Formula	Space group	System	Theory	Result
lanthanum aluminum germanide	I4_1md	+1.5% strain along [110], no Poisson relaxation	PET-OMat-S (machine-learned potential)	energy relative to the unstrained cell 2.185 meV/atom; uniaxial stress, positive in tension 1.901 GPa
Ge3SnTe4	C2/m	-2.4% axial strain in the [100] direction	DFT-LDA	energy relative to the unstrained cell 3.291 meV/atom; uniaxial stress, positive in tension -1.638 GPa
HfMnV	Imma	+1% axial strain in the [001] direction	PET-OMat-S (machine-learned potential)	energy relative to the unstrained cell 0.498 meV/atom; uniaxial stress, positive in tension 1.075 GPa
Sr2ZrTiO6	I4/m	+3% biaxial strain in the (110) plane	GGA-PBEsol	energy relative to the unstrained cell 24.49 meV/atom; mean in-plane stress, positive in tension 9.955 GPa
Ag6BrClCr2O8	P4mm	-2% axial strain in the [100] direction	DFT-LDA	energy relative to the unstrained cell 1.011 meV/atom; uniaxial stress, positive in tension -1.083 GPa
ThSbTe	P4/nmm	+2% biaxial strain in the (100) plane, other dimensions held	r2SCAN meta-GGA	energy relative to the unstrained cell 11.72 meV/atom; mean in-plane stress, positive in tension 2.958 GPa
CN3Ti4	Cmmm	(010) in-plane biaxial strain of +1.6%, no out-of-plane cell relaxation	PET-OMat-S (machine-learned potential)	energy relative to the unstrained cell 9.490 meV/atom; mean in-plane stress, positive in tension 9.303 GPa
W3MoO12	P4/mmm	-1.2% biaxial strain in the (110) plane	SevenNet-0 (machine-learned potential)	energy relative to the unstrained cell 5.252 meV/atom; mean in-plane stress, positive in tension -4.973 GPa
Pb5SSe2Te2	R3m	(0001) plane strained biaxially by -1.2%	GFN1-xTB (tight binding)	energy relative to the unstrained cell 1.799 meV/atom; mean in-plane stress, positive in tension -0.889 GPa
SrZrO3	Pnma	+1.5% biaxial strain in the (001) plane	rigid-ion Morse (force field)	energy relative to the unstrained cell 5.564 meV/atom; mean in-plane stress, positive in tension 4.220 GPa
As6SbSn5	Cm	(100) in-plane biaxial strain of +1%, no out-of-plane cell relaxation	PET-OMAD-S (machine-learned potential)	energy relative to the unstrained cell 1.627 meV/atom; mean in-plane stress, positive in tension 1.042 GPa
Cd2SSe	P3m1	+1.5% biaxial strain in the (0001) plane	Stillinger-Weber (force field)	energy relative to the unstrained cell 4.479 meV/atom; mean in-plane stress, positive in tension 1.792 GPa